AlN(10-10), with one OH on each top Al and one H on each top N, after adsorbing 1.1 HCl per nm², 0.93 nm² cell; HSE06//r²SCAN+rVV10 (remark: the starting surface has a lower form); VBM of the upper half of the slab vs. vacuum: -7.89 eV; lowest unoccupied eigenvalue of the upper half of the slab, aligned to the vacuum level: -2.00 eV
dimerized Si(100)-(2×1) with one terminal Si-F bond per dimer atom, etch step (*Si)2SiF2 + HCl(g) → (*Si)SiClF2 + *SiH (HCl breaking the Si-Si back bond; once the site has reacted with 1 F2), cell area 1.18 nm²; transition-state theory on HSE06-D3(BJ)//r²SCAN+rVV10 with a CCSD(T) cluster correction (remark: r2SCAN+rVV10 missed its lab check on barriers); log10(r/s⁻¹) for barrier crossing per vacant site from the gas at 1 Torr and 25 °C: -29.7; log10(r/s⁻¹) for barrier crossing per vacant site from the gas at 1 Torr and 250 °C: -15.7; log10(r/s⁻¹) for barrier crossing per vacant site from the gas at 1 Torr and 600 °C: -8.0; common logarithm of the rate coefficient in s⁻¹ for crossing the barrier from the adsorbed state at 25 °C: -23.0; common logarithm of the rate coefficient in s⁻¹ for crossing the barrier from the adsorbed state at 250 °C: -8.1